MgCuSb (P63/mmc) by DFT (PBEsol) -> formation energy -0.12 eV per atom
tetragonal BaSnCl4 (P4/mmm) by PET-MAD-S 1.6 (machine-learned potential) -> formation energy -2.03 eV per atom
La2HfN2S2 (I4/mmm) by RPA@r²SCAN (remark: doubtful: it includes the strain energy of another functional's geometry) -> formation energy -2.09 eV per atom
CoNi2Ag3Al6 (Pm) by SevenNet-0 (machine-learned potential) (remark: doubtful: it relaxed to a cell whose proportions differ from the given one's by over 8%) -> formation energy -0.38 eV per atom
tetragonal Mn2RuAuSb2 (P-4m2) by DFT (r2SCAN) -> formation energy -0.21 eV per atom
monoclinic ordered Hf0.75Zr0.25O2 (Cc) by DFT (PBEsol) -> formation energy -3.57 eV per atom
V5Ta3 (P4/mmm) by DFT (PBEsol) -> formation energy 0.03 eV per atom
tetragonal GdTaO4 (I41/a) by DFT (r2SCAN) -> formation energy -3.49 eV per atom